Computed values

With DFT-PBEsol, we obtain for La₄IrCd₆Sn₆ intermetallic in Im3̄m a density ρ of 8.60 g/cm3, an energy relative to competing phases of 24 meV per atom and a density of states at the Fermi level of 0.40 per eV per atom.
With DFT (r2SCAN), we obtain for Ta5Ni21Pt5Te10 in I4 a B_0 of 65 GPa.